{"formula": "CuIrTi4(110)", "sg": "P4/mmm, no. 123", "case": "slab thickness = 4.2 Å", "xc": "r²SCAN+SOC", "surface formation energy [J m⁻²]": 2.12}
{"formula": "vanadium digermanide(100)", "sg": "I4/mmm, no. 139", "case": "slab thickness = 8.1 Å", "xc": "WC", "net spin moment [μB/atom]": 0.17}
{"formula": "LaIrO5", "sg": "C2/c", "case": "N substituting for O (site 1 of 3), 10% N", "xc": "AM05", "density of electronic states g(E) within roughly 0.4 eV on either side of the Fermi level [states/eV per atom]": 0.520, "spin polarization near the Fermi level [%]": 11.10, "net spin magnetization integrated over the cell [μB]": 1.008, "highest spin moment of any atom [μB]": 0.170}
{"formula": "fergusonite lutetium niobate", "sg": "C2/c, no. 15", "case": "Mn replacing Nb, doped with 12.5% manganese", "xc": "r²SCAN+rVV10", "net spin magnetization integrated over the cell [μB]": 2, "highest spin moment of any atom [μB]": 1.623}
{"formula": "Ba3CrN3", "sg": "P63/m", "case": "(0001) surface, 8.1 Å film", "xc": "DFT-PBEsol", "work function φ [eV]": 2.34}
{"formula": "Ca3In2Mg2", "sg": "Immm, no. 71", "xc": "BLYP", "Θ_D (elastic) [K]": 259.9}
{"formula": "BaSeTe", "sg": "Imm2, no. 44", "case": "neutral Se monovacancy (next to 2 Te), simulation box of 36 atoms", "xc": "TM", "density of electronic states g(E) within roughly 0.4 eV on either side of the Fermi level [states/eV per atom]": 0.163}
{"formula": "monoclinic arsenic(III) selenide", "sg": "P2_1/c, no. 14", "case": "Bi replacing Se (site 2 of 3), 1 out of 24", "xc": "DFT (LDA)", "net spin magnetization integrated over the cell [μB]": 1.002, "highest spin moment of any atom [μB]": 0.374}
{"formula": "Au2Ga2Y", "sg": "Cmme, no. 67", "case": "Cd replacing Ga (4-fold site), 1 out of 12", "xc": "BEEF-vdW", "remark": "doubtful: it includes the strain energy of another functional's geometry", "ΔE_sub [eV]": 0.43}
{"formula": "BaBiLi", "sg": "P4/nmm, no. 129", "case": "neutral Li monovacancy, 24-atom supercell, referenced to the pure elements", "xc": "DFT-r2SCAN", "energy of formation [eV]": 1.44}
{"formula": "InN3Sc2", "sg": "P4/mmm, no. 123", "case": "S replacing N (next to 1 In and 5 Sc), 1 out of 24", "xc": "DFT-r2SCAN", "ΔE_sub [eV]": 1.26}
{"formula": "Ba5In2Sn", "sg": "Fmmm, no. 69", "case": "neutral Sn-on-In antisite defect (site 1 of 2), simulation box of 32 atoms", "xc": "DFT-r2SCAN", "density of electronic states g(E) within roughly 0.4 eV on either side of the Fermi level [states/eV per atom]": 0.887}
{"formula": "Ni5V", "case": "(110)-oriented film, approximately 9 Å thick, {311} in cubic notation", "xc": "DFT-PBEsol", "work function φ [eV]": 4.91}
{"formula": "Ba3MnO9Ti2", "sg": "P-3m1, no. 164", "case": "neutral O interstitial, simulation box of 45 atoms", "xc": "r²SCAN+rVV10", "net spin magnetization integrated over the cell [μB]": 9, "highest spin moment of any atom [μB]": 2.587}
{"formula": "As3GaIn2(110)", "sg": "C222_1, no. 20", "case": "slab thickness = 17.0 Å", "xc": "HSEsol", "computed bandgap energy [eV]": 1.27}
{"formula": "La4Ga3Sn", "sg": "Pmm2", "case": "neutral Ga vacancy (site 1 of 3), 32-atom cell", "xc": "DFT-r2SCAN", "largest displacement magnitude among host-lattice atoms [Å]": 0.088}
{"formula": "RhTa2Zr2(110)", "sg": "I4/mmm, no. 139", "case": "slab thickness = 4.7 Å", "xc": "r²SCAN+D3(BJ)+SOC", "work function φ [eV]": 4.15}
{"formula": "MgSc4Ag5", "sg": "P4/mmm", "case": "(110) surface, 9.4 Å film", "xc": "HSEsol", "computed bandgap energy [eV]": 0.00}
{"formula": "Ta5Mo4Ni", "sg": "P4/mmm", "case": "(110) surface, 4.5 Å film", "xc": "DFT-HSE06", "remark": "doubtful: it includes the strain energy of another functional's geometry", "surface formation energy [J m⁻²]": 2.84}
{"formula": "Cu2Ni3Ru(11-20)", "sg": "P3m1, no. 156", "case": "slab thickness = 6.3 Å", "xc": "DFT-PBEsol", "density of electronic states g(E) within roughly 0.2 eV on either side of the Fermi level [states/eV per atom]": 1.332, "spin polarization near the Fermi level [%]": -46.69, "highest spin moment of any atom [μB]": 0.740}
{"formula": "CoNiTiZn(110)", "sg": "F-43m, no. 216", "case": "slab thickness = 8.1 Å", "xc": "r²SCAN+rVV10", "work function φ [eV]": 4.56}
{"formula": "O2SrTl2", "sg": "R-3m, no. 166", "case": "Pb replacing Tl, 1 out of 14", "xc": "rVV10", "ΔE_sub [eV]": 0.51}
{"formula": "Br2I4Rb2Tc(110)", "sg": "C2/m, no. 12", "case": "slab thickness = 12.3 Å", "xc": "r²SCAN+D3(BJ)", "surface formation energy [J m⁻²]": 0.16}
{"formula": "AgLaYZn(110)", "sg": "F-43m, no. 216", "case": "slab thickness = 15.5 Å", "xc": "DFT-r2SCAN", "average nearest-neighbour interatomic distance [Å]": 3.077, "slab thickness between the outermost nuclei [Å]": 13.41, "shortest nearest-neighbor distance [Å]": 3.016}
{"formula": "cubic perovskite strontium metasilicate", "case": "Rh replacing Sr, 1 out of 8", "xc": "vdW-DF2", "net spin magnetization integrated over the cell [μB]": 3, "highest spin moment of any atom [μB]": 2.284}
{"formula": "BaYCuNiO5", "sg": "P4mm", "case": "neutral O interstitial, 36-atom cell, from the pure elements", "xc": "DFT-HSE06", "remark": "doubtful: it includes the strain energy of another functional's geometry", "energy of formation [eV]": -0.63}
{"formula": "IrSiTa", "sg": "Pnma, no. 62", "case": "Hf replacing Ta, 1 out of 8", "xc": "DFT-PBEsol", "density of electronic states g(E) within roughly 0.4 eV on either side of the Fermi level [states/eV per atom]": 0.351}
{"formula": "Mo4S8Se2Ti", "sg": "Cm, no. 8", "case": "nanosheet, 1 layer thick", "xc": "r²SCAN+D3(BJ)", "remark": "doubtful", "CBM depth below vacuum [eV]": 5.78}
{"formula": "Al3La2Zn5", "sg": "C222, no. 21", "case": "Ge replacing Al (5-fold site), 1 out of 9", "xc": "DFT-r2SCAN", "unit cell dimension a [Å]": 6.119, "unit-cell parameter b [Å]": 6.116, "length of lattice vector c [Å]": 10.60, "mean dopant-site bond length (CN = 5) [Å]": 2.614, "relative change in volume per atom [%]": -0.385}
{"formula": "C2N2NbZr3", "sg": "R-3m, no. 166", "case": "W replacing Nb, 1 out of 4", "xc": "r²SCAN-L", "remark": "doubtful: it includes the strain energy of another functional's geometry", "ΔE_sub [eV]": 1.48}
{"formula": "elpasolite Cl6Cs2NaU", "xc": "DFT-HSE06", "highest spin moment of any atom [μB]": 2.913}
{"formula": "Al4CoPtRh", "sg": "C2/m, no. 12", "xc": "DFT-PBEsol", "formation enthalpy [eV per atom]": -0.78}